[LDA] BaAl2S4 (barium thioaluminate) (No. 125): calculated E_gap = 3.6 eV; vs experiment: BaAl2S4 (cubic, Pa-3): band gap 4.1 eV
[TM] U2AsN2(11-20) surface (No. 164), 7.6 Å thin film: calculated E_gap = 0.0 eV